Simulation summary

Q: What does PBEsol (partly with r2SCAN force constants) + T-matrix give for interstitial Cr in diamond (carbon) (uncharged) (remark: not checked against measurements; from a small supercell, whose images affect the defect strongly; rough, as a distortion around the defect is nearly unstable)?
A: The lowest resonance frequency of phonon scattering from scattering phase shifts, sharp and broad resonances alike is 3.9 THz.

Task: estimate the HSE06 hybrid DFT result for a substitutional B impurity at the Sb site in ordered AlSb0.75As0.25 [P-43m] (chemically ordered alloy, elemental reservoirs (Δμ_i = 0 for all species)) (remark: not checked against measurements).
Answer: E_form (E_F at midgap) 2.49 eV, equilibrium charge state for a mid-gap Fermi level -2 e and E_form at the VBM (q = -2) 3.91 eV

Task: estimate the optB88-vdW//rev-vdW-DF2 result for Ni(Me-amd)2 adsorbed on Al/Ni-terminated NiAl(110) precovered with 5.5 C2H5 per nm² (1.64 nm² cell, Me-amd: N,N'-dimethylacetamidinate) (remark: the same calculation in rev-vdW-DF2 missed its lab check on clean surfaces; the layer rearranges into a lower form than its reference).
Answer: energy of adsorption (negative = exothermic) -1.10 eV

Q: What does HSE06-D3(BJ)//r2SCAN+rVV10 with a CCSD(T) cluster correction give for the reaction AlCl3(g) → AlCl2* + Cl* (dissociative adsorption) at two bonded surface atoms (bare Si and bare Si) on Si(110) surface with its remaining dangling bonds terminated by H (1.25 nm² surface cell) (remark: r2SCAN+rVV10 missed its lab check on barriers; a higher saddle may lie on the way; the saddle covers only a later part of the step; the saddle covers only part of the step)?
A: The reverse reaction barrier is 0.04 eV.

Task: estimate the r2SCAN with semicore states result for an O atom (bonded to 3 Ga at 1.86 to 1.87 Å) in a-InGaZnO (In:Ga:Zn = 1:4:1) (quenched structure 5, no defects) (remark: such values missed their lab check; a learned potential made the glass).
Answer: oxygen-17 quadrupolar coupling C_Q 6.03 MHz

Task: estimate the r2SCAN meta-GGA result for Pb on Al's site in α-Al2O3 [R-3c] (net spin 0 μB at charge +1 and 1 μB at charge 0) (remark: such values missed their lab check).
Answer: emission FWHM at 0 K for electron capture in charge state +1 0.68 eV and 0 K emission peak width (FWHM) for capture of a VBM hole by the 0 charge state 0.62 eV

Q: What does LAK ΔSCF on r2SCAN geometries give for the O atom (of those within 4 Å) whose 1s level changes most at an O vacancy (charge +2) in a-InGaZnO (In:Ga:Zn = 3:1:2) (remark: not checked against measurements; a learned potential made the glass; without the cell's charged background, about 0.2 eV higher per unit of positive charge; some sites aren't minima in HSE06; some sites include a lasting rearrangement of the glass)?
A: The ΔE_B(O 1s) relative to the O average in the defect-free film (mean of 29 sites) is 0.44 eV, the O 1s core-level shift (CLS) from the mean O 1s BE of the defect-free film, minimum across 29 sites is -0.46 eV, the O 1s chemical shift with respect to the average O 1s binding energy in the defect-free film, highest of 29 sites is 1.23 eV, the O 1s core-level shift (CLS) averaged over the 6 sites with 2 In, 1 Ga and 1 Zn as bonded neighbours, referenced to the mean O binding energy in the defect-free film is 0.58 eV and the average O 1s BE shift for the 5 sites with 2 In and 2 Zn nearest neighbors (vs. the O mean in the defect-free film) is 0.50 eV.

Task: estimate the HSE06 ΔSCF on r2SCAN+rVV10 geometries result for a C atom (in C5H7O2; bonded to 3 H and C; one of 2 alike) of reacted acetylacetone (enol) (split into C5H7O2 (on Ga) and H (on O)) on bare β-Ga2O3(010) (coverage 0.73 per nm²) (remark: not checked against measurements; the surface is metastable, as it has a lower form; other products may be lower).
Answer: C 1s core-level shift relative to C bonded to 3 H and C in gas-phase Hacac, averaged over 2 such atoms 0.05 eV

Task: estimate the r2SCAN meta-GGA result for an O atom (bonded to 2 Ga and 1 Zn; 2.99 Å from the defect) at an O vacancy with one H 3.5 Å away (charge -1; as H on metal; the missing O was bonded to 1 In and 3 Zn; the metals nearest to the vacant site are In at 1.6 Å, In at 1.8 Å, Zn at 2.0 Å, Zn at 3.6 Å and In at 3.9 Å) in melt-quenched amorphous InGaZnO4 (quench rate 270 K/ps) (remark: not checked against measurements; a learned potential made the glass; metals trap two of the electrons, and in HSE06 such forms are almost never as stable as charge +1; includes a lasting rearrangement of the glass; without the cell's charged background, about 0.2 eV higher per unit of positive charge; with the core hole its sign may differ).
Answer: O 1s binding energy shift without final-state effects, relative to the O average in the defect-free film 0.49 eV and change in the atom's initial-state O 1s binding energy on introducing the defect -0.08 eV

Task: estimate the harmonic transition-state theory on RPBE//rev-vdW-DF2 result for HCOOH* → HCO* + OH* on (CH3)3CN-precovered Mo(110) (2.9 (CH3)3CN/nm²) (surface cell area 1.75 nm²).
Answer: log10 of the reverse rate constant in s⁻¹ at 300 °C, per site at unit coverages -3.0

Q: What does HSE06 on r2SCAN geometries give for heavily sulfur-doped 3C-SiC (F-43m, doping concentration 1.5×10²¹ cm⁻³, 3.12% C-site substitution) (without spin-orbit coupling, periodic arrangement of neutral dopant atoms, undoped bulk r2SCAN cell dimensions) (remark: not checked against measurements)?
A: The retained spectral weight (unfolded band, Fermi surface) is 66 %, the projection of the band onto S atoms at the Fermi surface is 4.4 % and the projected weight of the undoped band on the atom to be replaced, at the Fermi surface is 0.9 %.

Q: What does harmonic transition-state theory on r2SCAN+rVV10//rev-vdW-DF2 give for the reaction RuCl4* → RuCl3* + Cl* on Al-terminated RuAl(100) precovered with 16.7 H per nm² (1.07 nm² cell) (remark: the same calculation in rev-vdW-DF2 missed its lab check on clean surfaces' barriers; the layer rearranges into a higher form than its reference, and a lower one may exist; any barrier to entering the layer is left out; may be too fast, as any rise to the separated fragments isn't counted; may be bound too weakly, as this method favours another spin)?
A: The log10(reaction probability per collision from the gas) at 300 °C, site blocking by the layer ignored is 0.0.

Task: estimate the r2SCAN+rVV10 result for the Sn adatom on single-layer 1T-SnS2 (remark: may depend on the cell and k-mesh).
Answer: shortest distance to an S atom at the most stable adsorption site 2.61 Å, height above the topmost atom of the clean surface at the most stable adsorption site 1.66 Å, Bader charge in the ground-state adsorption site 1.04 e and Hirshfeld spin moment (absolute value) of the adsorbed atom at its global-minimum adsorption site 0.06 μ_B

Q: What does PBE0-D3(BJ)/SMD//B3LYP-D4 give for the aqueous cleavage of the In-O bond of In(OH)F(H2O)-OIn(OH)2(H2O) (a cluster model of In2O3) by H2O2 (keeping its O-O bond) (3 further explicit waters, etchant at 1 mol/L, a path on which the metal first binds the new group) (remark: this method missed its lab check; the metal has fewer neighbors than in many solids, so may react far more easily than its film; the metal may hold too few waters; ωB97M-V's barriers on metals are below measured ones; forms with a further bridge, which can be much lower, were left out)?
A: The activation free energy at 25 °C (largest rise from the reactants or any earlier minimum, on or off the pathway) is 37.6 kJ mol⁻¹ and the log10 of the Eyring rate constant per bond (s⁻¹) at 25 °C and 1 M etchant is 6.2.

Q: What does r2SCAN+rVV10 give for Mo(C6H6)2 on O-precovered Ru(0001) (quarter monolayer, hcp hollows, 2×2 periodicity) (intact molecule, surface coverage 0.99 nm^-2) (remark: partly dissociated, with a bond stretched by over 18%; at best metastable, as a reacted form is lower in r2SCAN+rVV10; a bond of the surface opens)?
A: The shortest Mo_ads–Ru_surf bond distance is 2.26 Å, the shortest C_ads–Ru_surf bond distance is 2.45 Å, the shortest Mo_ads–O_surf bond distance is 1.96 Å, the shortest H_ads–Ru_surf bond distance is 1.89 Å, the largest change in Mo–C bond distance upon adsorption is 2.112 Å and the largest change in C–H bond distance upon adsorption is 0.077 Å.

Task: estimate the PBEsol on HSE06 geometries result for an O–Ta defect pair (O_i–Ta_Zr) in monoclinic zirconia (charge 0, spin 1/2, about C1 symmetry, nucleus: O with 2 O at 2.03 to 2.30 Å and 3 Zr at 2.11 to 2.38 Å, part of the defect and with the most spin) (remark: this charge is never the stable one).
Answer: Fermi contact hyperfine coupling a_iso of ¹⁷O -38.5 MHz, ¹⁷O anisotropic hfi parameter (A∥ − a)/2 -82.4 MHz, oxygen-17 quadrupole coupling constant (QCC) -6.78 MHz and spin density integrated over the atom's Voronoi cell 0.522 electrons

Q: What does r2SCAN meta-GGA give for an H atom (neighbours Zn at 1.64 Å (which has 3 O), Zn at 1.80 Å (3 O); nearest O at 2.85 and 2.92 Å) at an O vacancy holding one H (charge 0; as H on metal; the missing O was bonded to 1 In and 3 Zn; nearest metals Zn at 1.8 Å, Zn at 2.3 Å, Zn at 2.3 Å, In at 3.1 Å and Zn at 3.6 Å) in amorphous In-Ga-Zn oxide (In:Ga:Zn = 2:1:2) (remark: a learned potential made the glass; this form is never the stable one in HSE06)?
A: The site-projected s spin magnetisation (PAW sphere) is 0.018 electrons.

Q: What does B3LYP-D4/C-PCM give for Si–O bond cleavage in Si(OSiH3)2(OH)-OH (a cluster model of SiO2) by H2F3⁻ in aqueous solution (associative pathway, 3 additional explicit waters, etchant concentration 1 mol/L) (remark: this method missed its lab check)?
A: The increase in Gibbs energy at 25 °C across the pair of points setting the barrier in ωB97M-V is 60.3 kJ mol⁻¹.

Q: What does RPBE on r2SCAN geometries give for vacancy-mediated W diffusion in RuSi (ruthenium monosilicide) [Pm-3m] (on the Ru sublattice, in a pair with one Ru vacancy) (remark: not checked against measurements; may not be converged with the cell's size)?
A: The impurity–vacancy binding energy (positive if attractive) is -0.14 eV.

Q: What does RPBE//rev-vdW-DF2 give for the reaction CH3OH* → CH2OH* + H* on Rh(111) precovered with 1.3 acac per nm² (1.57 nm² cell, acac: acetylacetonate) (remark: any barrier to entering the layer is left out)?
A: The apparent activation barrier, referenced to the gas-phase reactant is 0.85 eV.

Q: What does r2SCAN on HSE06 geometries give for a S–Fe defect pair (S_N–Fe_Ga) in GaN (gallium nitride) (charge 0, spin 2, about Cs symmetry, nucleus: N with 4 Ga at 1.96 to 1.97 Å, 2.8 Å from the atom with the most spin)?
A: The ¹⁴N NQCC is 0.15 MHz and the spin density integrated over the atom's Voronoi cell is 0.029 electrons.

Task: estimate the RPBE//rev-vdW-DF2 result for the reaction Si3H8* → SiH3SiHSiH3* + H* on Si-terminated CoSi2(111) precovered with 3.4 (EtCp) per nm² (1.49 nm² cell) (remark: the layer has a lower arrangement that the search missed; the reactant is unbound in this method, so this means little).
Answer: E_a from the adsorbed reactant 3.12 eV

Task: estimate the r2SCAN+rVV10 result for the reaction O-AlMeCl* + H2O2 → O-AlCl(OOH)* + CH4 (co-reactant's ligand exchange; following O-H* + AlMe2Cl → O-AlMeCl* + CH4; the grafted Al is bonded to one O and one OH of the surface) on α-cristobalite SiO2(101) with 4.9 single silanols per nm² (1.63 nm² cell).
Answer: ZPE contribution to E_a (from the adsorbed state) -0.14 eV, zero-point vibrational energy (ZPVE) correction to the transition state energy with respect to the isolated reactants -0.07 eV, zero-point correction to the adsorption energy of the unreacted molecule 0.07 eV and ΔZPE (separated reactants → separated products) 0.00 eV

Task: estimate the RPBE//rev-vdW-DF2 result for the reaction Cu(hfac)(vtms)* → Cu(vtms)* + hfac* on Al-terminated θ-CuAl2(001) precovered with 5.5 C2H5 per nm² (1.83 nm² cell, hfac: hexafluoroacetylacetonate, vtms: vinyltrimethylsilane, SiC5H12) (remark: the surface itself rearranges; the layer rearranges into a higher form than its reference, and a lower one may exist; no saddle was found on the path; it binds differently on the clean surface).
Answer: highest energy along the proposed pathway minus the clean-surface value, both relative to the gas phase 5.40 eV

Q: What does PBEsol ΔSCF on r2SCAN+rVV10 geometries give for a surface Hf atom (bonded to 5 O, and to C of the adsorbate; 0.8 Å below the adsorbate-free surface's top heavy atom) beside intact adsorbed AlMe3 on clean monoclinic HfO2(001) surface (adsorbate coverage of 0.95 per nm²) (remark: its lab check passed, but had no case like this; the surface is metastable, as it has a lower form; at best metastable, as a reacted form is lower; less sure for a transition metal in a compound)?
A: The Hf 4f7/2 core-level shift with respect to the substrate line is 0.10 eV.

Q: What does r2SCAN meta-GGA give for interstitial H near the interface of Si3N4 on Si(111) (3.1 Å into the amorphous Si3N4 from interface 2, bonded to 2 Si at charge +1, bonded to 1 Si at charge -1, Fermi level at the VBM of Si, against H2 molecules) (remark: one site in one model; the H stays a proton, with its electrons on the stack's own atoms; not converged with the cell's size; not checked against measurements)?
A: The formation energy, charge state 0 is -0.70 eV.

Task: estimate the rev-vdW-DF2//r2SCAN+rVV10 result for the etch step (*Ge)3GeI + I2(g) → (*Ge)2GeI2 + *GeI (I2 breaking the Ge-Ge back bond) on Ge(111) with a full layer of H, one on each top Ge atom (1.25 nm² surface cell) (remark: r2SCAN+rVV10 missed its lab check on barriers; a ligand bridges two atoms, which the equation doesn't show; a lower path may exist; other bonds change too).
Answer: E_a,rev 0.26 eV

Task: estimate the r2SCAN+rVV10 result for a free-standing (101)-oriented anatase TiO2 film (I41/amd, 6 cation layers thick) (p(2×1), clean surfaces, 1 substitutional La at Ti sites with 1 F at O sites per 39 Å² cell, dopants in the middle of the film) (remark: not checked against measurements; the k-mesh can miss a band edge).
Answer: ionization potential (IP) at the face with the higher vacuum level 7.61 eV, ionization potential (IP) at the face with the lower vacuum level 7.56 eV, E_EA on the high-vacuum-level side of the film 4.94 eV, E_vac − E_CBM on the side where the vacuum level is lower 4.89 eV and theoretical band gap (counting any surface states) 2.67 eV

Task: estimate the r2SCAN ΔSCF on r2SCAN+rVV10 geometries result for an F atom (bonded to S, and to Ni of the surface) of intact adsorbed SF4 on bare NiSi (010) substrate (Pnma axes, b < a, c) (adsorbate coverage of 0.89 per nm²) (remark: its lab check passed, but had no case like this; the thin slab distorts; the surface is metastable, as it has a lower form; at best metastable, as a reacted form is lower).
Answer: F 1s binding energy (referenced to the Fermi level, calibrated to one measured line) 683.90 eV

Task: estimate the r2SCAN molecular dynamics result for one impact of a neutral 50 eV Ar atom on Si3N4 (amorphous, rearranged, with NH2 and NH) (off-normal angle 55°, line of incidence missing H at 2.4 Å below the top by 1.34 Å and N at 3.0 Å below the top by 1.36 Å, substrate at 0 K, z measured downward from the highest host atom, z < 0 above) (remark: one trajectory, not a mean; a learned potential made the glass).
Answer: depth of the projectile at t = 26.6 fs 1.47 Å, depth of the projectile at t = 31.4 fs 1.68 Å, depth of the projectile at t = 43.6 fs 1.95 Å, depth of the projectile at t = 48.8 fs 1.90 Å, depth of the projectile at t = 83.6 fs 1.07 Å and depth of the projectile at t = 117.3 fs -0.04 Å

Task: estimate the RPBE+D4 result for Co at the Mo(110)/bilayer graphene coincidence interface (solute density one per 1.12 nm², 16:22 coincidence cell, 6.2° rotation, graphene strained by -0.1% and -2.6%) (remark: the same calculation in r2SCAN missed its lab check; an idealized interface, with no sites tried inside the graphene; its dispersion energy is unsure; its electronic state is unsure).
Answer: change in Griffith work of interfacial separation per solute atom (Rice-Wang, negative if embrittling), solute on the molybdenum fracture surface -0.11 eV

Task: estimate the DFT-LDA result for a parallel bilayer of CdI2-type ZnCl2 on HfS2 midway between AbC AbC and AbC BcA stacking (bottom-up stacking notation, uppercase anions, strained into a commensurate 1×1 cell) (remark: not checked against measurements).
Answer: bilayer energy minus that of the AbC AbC stacking sequence 16.58 meV per unit cell, interlayer spacing d (between the facing atomic planes) 3.044 Å and electrostatic potential offset between vacuum plateaus (top minus bottom) 102.8 mV